DFT results

ordered In0.25Ga0.75SbSe in Cm by HSE06+D3(BJ) => electron band mass 0.55 m_e
PtPdSi in F-43m by PBEsol+DMFT => theoretical electronic band gap 0.00 eV
ordered Sn0.125Ge0.125Si0.75 in P-42m, +2.4% biaxial strain in the (001) plane by PET-OMAD-S (machine-learned potential) => atomic volume 22.4 Å^3/atom
LaZrZn2Sb2 in P-3m1 by AM05 (remark: doubtful: it relaxed to a cell whose proportions differ from the given one's by over 8%) => atomic volume 22.3 Å^3/atom